First-principles data

Crystal; Symmetry; System; Theory; Strain energy [meV atom⁻¹]; Mean in-plane normal stress in the tension-positive convention [GPa]
Ruddlesden-Popper Sr2SnO4; I4/mmm; +1.2% biaxial strain in the (100) plane; rigid-ion Morse (force field); 3.100; 2.686